First-principles data

layered perovskite Sr5Ti4O13 (Ruddlesden-Popper) with 2 La in place of Sr and 2 Al in place of Ti for every 2 formula units (minimum-energy arrangement found, unstressed, space group P-1, Ruddlesden-Popper parent axes a ≤ b) was studied in DFT-LDA (remark: the same calculation in r2SCAN+rVV10 missed its lab check), where its soft-mode frequency (E ∥ a) equals 144 cm-1, its soft-mode frequency (E ∥ b) equals 144 cm-1, its soft TO mode frequency for E ∥ c equals 175 cm-1, its a-axis soft-mode contribution normalized to the a-axis ionic dielectric constant equals 0.27, its b-axis soft-mode contribution normalized to the b-axis ionic dielectric constant equals 0.28 and its soft-mode share of the c-axis lattice permittivity equals 0.14.

perovskite NaTaO3 ((111) film at 0% biaxial strain, space group Pnma, pseudocubic axes a ≤ b ≤ c) was studied in GGA-PBEsol (remark: the same calculation in r2SCAN+rVV10 missed its lab check; functionals give different space groups; r2SCAN+rVV10 missed a lab check of how strain shifts anatase's soft mode; the soft mode is very sensitive to the pseudopotentials), where its soft-mode frequency (E ∥ a) equals 86 cm-1, its soft-mode frequency (E ∥ b) equals 86 cm-1, its soft TO mode frequency for E ∥ c equals 93 cm-1, its a-axis soft-mode contribution normalized to the a-axis ionic dielectric constant equals 0.81, its b-axis soft-mode contribution normalized to the b-axis ionic dielectric constant equals 0.81 and its soft-mode share of the c-axis lattice permittivity equals 0.91.

(Ca, Hf) co-substituted perovskite SrTiO3 (1 Ca on Sr sites and 1 Hf on Ti sites per 8 formula units) (single SQS, zero stress, space group P1, pseudocubic axes with a ≤ b ≤ c) was studied in GGA-PBEsol (remark: the same calculation in r2SCAN+rVV10 missed its lab check; the perovskite cell's tilts and polarity may come from its cation order; the cell is polar, so this may be a frozen ferroelectric's response; omits the quantum motion that keeps real SrTiO3 non-polar), where its soft-mode frequency (E ∥ a) equals 186 cm-1, its soft-mode frequency (E ∥ b) equals 48 cm-1, its soft TO mode frequency for E ∥ c equals 74 cm-1, its a-axis soft-mode contribution normalized to the a-axis ionic dielectric constant equals 0.12, its b-axis soft-mode contribution normalized to the b-axis ionic dielectric constant equals 0.10 and its soft-mode share of the c-axis lattice permittivity equals 0.10.

perovskite SrTiO3 with 4 Ba for Sr in 8 formula units (one quasi-random cell, (111) film clamped to the lattice of SrRuO3, space group Cc, pseudocubic axes a ≤ b ≤ c) was studied in DFT-LDA (remark: the same calculation in r2SCAN+rVV10 missed its lab check; for one orientation of the dopants; the cell is polar, so this may be a frozen ferroelectric's response; r2SCAN+rVV10 missed a lab check of how strain shifts anatase's soft mode; omits the quantum motion that keeps real SrTiO3 non-polar), where its soft-mode frequency (E ∥ a) equals 80 cm-1, its soft-mode frequency (E ∥ b) equals 80 cm-1, its soft TO mode frequency for E ∥ c equals 74 cm-1, its a-axis soft-mode contribution normalized to the a-axis ionic dielectric constant equals 0.32, its b-axis soft-mode contribution normalized to the b-axis ionic dielectric constant equals 0.32 and its soft-mode share of the c-axis lattice permittivity equals 0.77.

Within DFT-LDA, a periodic (111) heterostructure of alternating B1-phase MgO and ZnO layers (2/2 cation-layer stacking, stress-free, R-3m symmetry, apc ≤ bpc ≤ cpc) (remark: the same calculation in r2SCAN+rVV10 missed its lab check) is found to have a soft-mode frequency (E ∥ a) of 239 cm-1, a soft-mode frequency (E ∥ b) of 239 cm-1, a soft TO mode frequency for E ∥ c of 239 cm-1, an a-axis soft-mode contribution normalized to the a-axis ionic dielectric constant of 0.30, a b-axis soft-mode contribution normalized to the b-axis ionic dielectric constant of 0.30 and a soft-mode share of the c-axis lattice permittivity of 0.30.

Ruddlesden-Popper Sr5Ti4O13 with 2 La for Sr and 2 Sc for Ti in 2 formula units (lowest arrangement found, stress-free, space group P-1, the ideal Ruddlesden-Popper cell's axes a ≤ b) was studied in GGA-PBEsol (remark: the same calculation in r2SCAN+rVV10 missed its lab check), where its soft-mode frequency (E ∥ a) equals 59 cm-1, its soft-mode frequency (E ∥ b) equals 120 cm-1, its soft TO mode frequency for E ∥ c equals 185 cm-1, its a-axis soft-mode contribution normalized to the a-axis ionic dielectric constant equals 0.19, its b-axis soft-mode contribution normalized to the b-axis ionic dielectric constant equals 0.28 and its soft-mode share of the c-axis lattice permittivity equals 0.14.

Within r2SCAN+rVV10, Sn-substituted Ruddlesden-Popper Sr5Ti4O13 (1 Sn on Ti sites per 2 f.u.) (σ = 0, SG C2, aristotype RP axes, a ≤ b) (remark: this method missed its lab check; functionals disagree on whether it's polar) is found to have a soft-mode frequency (E ∥ a) of 40 cm-1, a soft-mode frequency (E ∥ b) of 43 cm-1, a soft TO mode frequency for E ∥ c of 147 cm-1, an a-axis soft-mode contribution normalized to the a-axis ionic dielectric constant of 0.14, a b-axis soft-mode contribution normalized to the b-axis ionic dielectric constant of 0.20 and a soft-mode share of the c-axis lattice permittivity of 0.18.

Within GGA-PBEsol, (Na, Nb) co-substituted perovskite BaTiO3 (2 Na on Ba sites and 2 Nb on Ti sites per 8 formula units) (monoclinic Cm, one special quasirandom structure, stress-free, pseudocubic axes a ≤ b ≤ c) (remark: the same calculation in r2SCAN+rVV10 missed its lab check; the cell is polar, so this may be a frozen ferroelectric's response) is found to have a soft-mode frequency (E ∥ a) of 87 cm-1, a soft-mode frequency (E ∥ b) of 87 cm-1, a soft TO mode frequency for E ∥ c of 89 cm-1, an a-axis soft-mode contribution normalized to the a-axis ionic dielectric constant of 0.21, a b-axis soft-mode contribution normalized to the b-axis ionic dielectric constant of 0.21 and a soft-mode share of the c-axis lattice permittivity of 0.15.

(Ba, Zr) co-substituted perovskite SrTiO3 (2 Ba on Sr sites and 2 Zr on Ti sites per 8 formula units) (single SQS, fully relaxed, space group Cc, pseudocubic a ≤ b ≤ c) was studied in GGA-PBEsol (remark: the same calculation in r2SCAN+rVV10 missed its lab check; the cell is polar, so this may be a frozen ferroelectric's response; omits the quantum motion that keeps real SrTiO3 non-polar), where its soft-mode frequency (E ∥ a) equals 185 cm-1, its soft-mode frequency (E ∥ b) equals 185 cm-1, its soft TO mode frequency for E ∥ c equals 149 cm-1, its a-axis soft-mode contribution normalized to the a-axis ionic dielectric constant equals 0.18, its b-axis soft-mode contribution normalized to the b-axis ionic dielectric constant equals 0.18 and its soft-mode share of the c-axis lattice permittivity equals 0.15.

Within GGA-PBEsol, CaTiO3 (perovskite, 8 f.u.) with Gd-for-Ca substitution (×2) and Ca vacancy (×1) (configuration: lowest-energy found, stress: none, space group: Pm, axes: pseudocubic (a ≤ b ≤ c)) (remark: the same calculation in r2SCAN+rVV10 missed its lab check; the perovskite cell's tilts and polarity may come from its cation order; the cell is polar, so this may be a frozen ferroelectric's response) is found to have a soft-mode frequency (E ∥ a) of 120 cm-1, a soft-mode frequency (E ∥ b) of 80 cm-1, a soft TO mode frequency for E ∥ c of 218 cm-1, an a-axis soft-mode contribution normalized to the a-axis ionic dielectric constant of 0.15, a b-axis soft-mode contribution normalized to the b-axis ionic dielectric constant of 0.10 and a soft-mode share of the c-axis lattice permittivity of 0.11.

Within r2SCAN+rVV10, NaCl-type BaO with 1 Mg substituted for Ba per 16 formula units (fully relaxed, R3m, pseudocubic setting, a ≤ b ≤ c) (remark: this method missed its lab check; the cell is polar, so this may be a frozen ferroelectric's response) is found to have a soft-mode frequency (E ∥ a) of 129 cm-1, a soft-mode frequency (E ∥ b) of 129 cm-1, a soft TO mode frequency for E ∥ c of 129 cm-1, an a-axis soft-mode contribution normalized to the a-axis ionic dielectric constant of 0.37, a b-axis soft-mode contribution normalized to the b-axis ionic dielectric constant of 0.37 and a soft-mode share of the c-axis lattice permittivity of 0.37.

Within GGA-PBEsol, rock-salt ZnO with 1 Be for Zn in 16 formula units (stress-free, space group R3m, pseudocubic axes a ≤ b ≤ c) (remark: the same calculation in r2SCAN+rVV10 missed its lab check) is found to have a soft-mode frequency (E ∥ a) of 168 cm-1, a soft-mode frequency (E ∥ b) of 168 cm-1 and a soft TO mode frequency for E ∥ c of 168 cm-1.

(Y, Li) co-doped rutile TiO2 (1 Ti-site Y and 1 interstitial Li in 16 f.u.) (space group P1, lowest-energy configuration sampled, fully relaxed at zero pressure, a ≤ b in the parent rutile frame) was studied in DFT-LDA (remark: the same calculation in r2SCAN+rVV10 missed its lab check; the rutile cell can't hold a distortion that may lower it; undoped rutile TiO2 comes out much too soft), where its soft-mode frequency (E ∥ a) equals 59 cm-1, its soft-mode frequency (E ∥ b) equals 59 cm-1, its soft TO mode frequency for E ∥ c equals 74 cm-1, its a-axis soft-mode contribution normalized to the a-axis ionic dielectric constant equals 0.23, its b-axis soft-mode contribution normalized to the b-axis ionic dielectric constant equals 0.26 and its soft-mode share of the c-axis lattice permittivity equals 0.10.